First-principles data

r2SCAN+rVV10 run on K3LaU2Te6 in C2/m finished: mean Bader charge (K) = 0.79 e, mean Bader charge (La) = 1.74 e, mean Bader charge (U) = 1.73 e, mean Bader charge (Te) = -1.26 e
r2SCAN run on RuNiTa2 in No. 139 finished: mean Bader charge (Ta) = 0.98 e, mean Bader charge (Ni) = -0.70 e, mean Bader charge (Ru) = -1.26 e
r2SCAN+rVV10 run on ZrScTe4 in No. 10 finished: mean Bader charge (Sc) = 1.63 e, mean Bader charge (Zr) = 1.75 e, mean Bader charge (Te) = -0.85 e
r2SCAN run on CuNi4Y2P3 in No. 115 finished: mean Bader charge (Y) = 1.76 e, mean Bader charge (Ni) = -0.19 e, mean Bader charge (Cu) = -0.13 e, mean Bader charge (P) = -0.88 e